DFT-r2SCAN gives Co3C2 (space group Pnma) a magnetic moment of 0.00 μB per atom.